Calculated properties

Compound  Space group  System  Functional  Nearest-neighbor distance of Ru at the dislocation core, charge state 0 [Å]  Löwdin Q(Ru), core site, charge state 0 [e]  Separation between the most favourable binding site and the centre of the dislocation core in charge state 0 [Å]  Excess Voronoi cell volume in the defect-free core at its preferred segregation site (charge state 0) [%]
Si  Fd-3m  Ru dopant on the Si lattice site at the positive (interstitial) Frank partial, Burgers vector 1/3⟨111⟩, line along ⟨110⟩, fault plane (111), core structure: 5/7 ring, with every atom fourfold, one defect per 15.4 Å of line  r2SCAN  2.23  0.11  0.9  -3.9